{"compound": "Cu2La8Ni", "space_group": "C2/m", "method": "r²SCAN", "width of the photon-energy range with hyperbolic dispersion [eV]": 0.00, "⟨ε2^inter⟩ (800–2500 nm)": 55}
{"compound": "Y2MnFeSi2", "space_group": "P-4m2", "method": "r²SCAN", "Si 3p orbital occupancy per atom": 3.3, "occupied Si 3p band centre relative to EF [eV]": -2.81}
{"compound": "Ca3N6SrU2", "space_group": "C2/m", "method": "r2SCAN shifted to the HSE06 gap", "calculated absorption edge offset above Eg [eV]": 0.14, "direct absorption edge (α = 10 μm⁻¹) [eV]": 3.93, "α at 589 nm (direct transitions only) [per μm]": 0.00, "η_max of an ideal 0.5 μm thick solar cell (direct transitions only) [%]": 14.2}
{"compound": "Ge3PdSr2", "space_group": "Fmmm", "method": "r²SCAN", "formation energy [eV/atom]": -0.75}
{"compound": "Al8Pd2Sr", "space_group": "C2/m", "method": "r²SCAN", "unscreened intraband plasma energy [eV]": 4.77, "lowest bare plasma energy over all polarisations [eV]": 4.25, "energy of the lowest-lying plasmon [eV]": 14.80, "plasmonic quality factor −ε1/ε2 at 633 nm": 0.13, "absorptance averaged over the solar spectrum in the opaque limit [%]": 37, "light transmittance τv of a 10 nm layer [%]": 21}
{"compound": "Cs2F6LiY", "space_group": "Fm-3m", "method": "r²SCAN", "energy above the hull (EAH) [meV/atom]": 31, "cohesive energy [eV/atom]": 4.82, "crystallographic density Dx [g cm⁻³]": 4.64}
{"compound": "AgPd4Pt4", "space_group": "I4/mmm", "method": "r²SCAN", "DOS at EF with SOC [per eV per atom]": 1.29}
{"compound": "RuRhSi2", "space_group": "Cm", "method": "r²SCAN", "unscreened intraband plasma energy [eV]": 4.07, "lowest bare plasma energy over all polarisations [eV]": 2.73, "energy of the lowest-lying plasmon [eV]": 23.10, "absorptance averaged over the solar spectrum in the opaque limit [%]": 52, "light transmittance τv of a 10 nm layer [%]": 26, "width of the photon-energy range with hyperbolic dispersion [eV]": 0.00}
{"compound": "BaCuLaSTe2", "space_group": "Cmcm", "method": "r2SCAN+rVV10", "Ba-site Vzz [×10²¹ V/m²]": 0.68, "Ba quadrupolar asymmetry parameter ηQ": 0.65, "Ba quadrupolar coupling magnitude [MHz]": 3.89, "highest-frequency Ba NQR line [MHz]": 2.08, "La-site Vzz [×10²¹ V/m²]": -5.40, "La quadrupolar asymmetry parameter ηQ": 0.02}
{"compound": "BiEuO9W2", "space_group": "Pnma", "method": "r²SCAN", "μ_0M_s [T]": 0.38}
{"compound": "Ba2Be2CeP4", "space_group": "C2/m", "method": "r²SCAN", "conduction-band density-of-states effective mass [m0]": 8.6, "effective density of states in the conduction band at 300 K [cm⁻³]": 6.3e+20, "gap to the next-higher conduction band [eV]": 0.01, "valence-band hole effective mass [m0]": 1.0, "effective hole mass for density of states calculations [m0]": 1.8, "Nv at 300 K [cm⁻³]": 6.2e+19}
{"compound": "Bi2CuTi6", "space_group": "P-62m", "method": "r²SCAN", "bandgap calculated with spin–orbit coupling (SOC) [eV]": 0.00}